DFT results

- 1L-TiNBr/1L-TeO2: r2SCAN+rVV10 with HSE06 band edges electron barrier from the lower sheet into the upper -2.40 eV
- 1L-MoSe2/1L-HfSeS: r2SCAN+rVV10 with HSE06 band edges electron barrier from the lower sheet into the upper 0.885 eV
- 1L-PtTeS/1L-W0.75Mo0.25S2: r2SCAN+rVV10 with HSE06 band edges electron barrier from the lower sheet into the upper -1.28 eV
- 1L-In2Se3-oct/1L-SnS2: r2SCAN+rVV10 with HSE06 band edges electron barrier from the lower sheet into the upper -0.462 eV
- 1L-PtTeS/1L-MoSeS: r2SCAN+rVV10 with HSE06 band edges electron barrier from the lower sheet into the upper -0.838 eV
- 1L-PtTeS/1L-PtSSe: r2SCAN+rVV10 with HSE06 band edges electron barrier from the lower sheet into the upper -1.14 eV
- 1L-BiOBr/1L-HfSeS: r2SCAN+rVV10 with HSE06 band edges electron barrier from the lower sheet into the upper -0.0994 eV
- 1L-PtSeS/1L-PtSeTe: r2SCAN+rVV10 with HSE06 band edges electron barrier from the lower sheet into the upper -0.552 eV
- 1L-MgAl2S4/1L-HfNBr: r2SCAN+rVV10 with HSE06 band edges electron barrier from the lower sheet into the upper 1.10 eV
- 1L-Sb2Te3/1L-SiH: r2SCAN+rVV10 with HSE06 band edges electron barrier from the lower sheet into the upper -1.80 eV
- 1L-SiH/1L-HfS2: r2SCAN+rVV10 with HSE06 band edges electron barrier from the lower sheet into the upper 2.25 eV
- 1L-PdS2/1L-PtTe2: r2SCAN+rVV10 with HSE06 band edges electron barrier from the lower sheet into the upper -0.0589 eV
- 1L-MoO3/1L-PdS2: r2SCAN+rVV10 with HSE06 band edges (remark: unreliable, as it has next to no gap) electron barrier from the lower sheet into the upper -1.35 eV
- WTeSe on ZrSe2: r2SCAN+rVV10 with HSE06 band edges electron barrier from the lower sheet into the upper 0.946 eV
- 1L-SiH/1L-Sb2Te2Se: r2SCAN+rVV10 with HSE06 band edges electron barrier from the lower sheet into the upper 1.78 eV
- 1L-Sb2Te3/1L-GeH: r2SCAN+rVV10 with HSE06 band edges electron barrier from the lower sheet into the upper -1.29 eV
- 1L-PtTeS/1L-PtS2: r2SCAN+rVV10 with HSE06 band edges electron barrier from the lower sheet into the upper -0.919 eV
- 1L-WSeTe/1L-WS2: r2SCAN+rVV10 with HSE06 band edges electron barrier from the lower sheet into the upper 0.591 eV
- In2Se3-oct on WSeS: r2SCAN+rVV10 with HSE06 band edges electron barrier from the lower sheet into the upper -1.27 eV
- 1L-SnSe2/1L-HgI2: r2SCAN+rVV10 with HSE06 band edges electron barrier from the lower sheet into the upper -1.14 eV
- 1L-ZrSSe/1L-phosphorene: r2SCAN+rVV10 with HSE06 band edges electron barrier from the lower sheet into the upper -1.04 eV
- 1L-In2Se3-up/1L-HfSeS: r2SCAN+rVV10 with HSE06 band edges electron barrier from the lower sheet into the upper -0.657 eV
- 1L-In2Se3-oct/1L-InSe: r2SCAN+rVV10 with HSE06 band edges electron barrier from the lower sheet into the upper -1.21 eV
- 1L-WSSe/1L-PtSeS: r2SCAN+rVV10 with HSE06 band edges electron barrier from the lower sheet into the upper 1.19 eV
- 1L-MoS2/1L-ZrSeS: r2SCAN+rVV10 with HSE06 band edges electron barrier from the lower sheet into the upper 0.717 eV
- 1L-ZrSSe/1L-PtSSe: r2SCAN+rVV10 with HSE06 band edges electron barrier from the lower sheet into the upper -0.989 eV
- 1L-PtTeS/1L-MoSe2: r2SCAN+rVV10 with HSE06 band edges electron barrier from the lower sheet into the upper -1.25 eV
- 1L-PdS2/1L-PtS2: r2SCAN+rVV10 with HSE06 band edges electron barrier from the lower sheet into the upper 0.197 eV
- PtS2 on GaS: r2SCAN+rVV10 with HSE06 band edges electron barrier from the lower sheet into the upper -0.726 eV
- 1L-MoS2/1L-HfSe2: r2SCAN+rVV10 with HSE06 band edges electron barrier from the lower sheet into the upper 0.578 eV
- SnS2 on arsenene: r2SCAN+rVV10 with HSE06 band edges electron barrier from the lower sheet into the upper -1.37 eV
- 1L-MgPSe3/1L-PtTeSe: r2SCAN+rVV10 with HSE06 band edges electron barrier from the lower sheet into the upper 0.888 eV